At the r2SCAN+rVV10 level, SnPAs2 in R3m shows a c13 of 23.19 GPa, a c33 of 30.78 GPa, a c44 of 7.68 GPa and a Poisson's ratio ν_H in the Hill approximation of 0.323.
According to r2SCAN, Mg2AsBiO6 in R3 has a c13 of 88.95 GPa, a c33 of 211.2 GPa, a c44 of 67.47 GPa, a Poisson's ratio ν_H in the Hill approximation of 0.293, an isotropic aggregate V_P of 6.184 km s⁻¹ and a speed of sound (shear waves, polycrystal) of 3.345 km s⁻¹.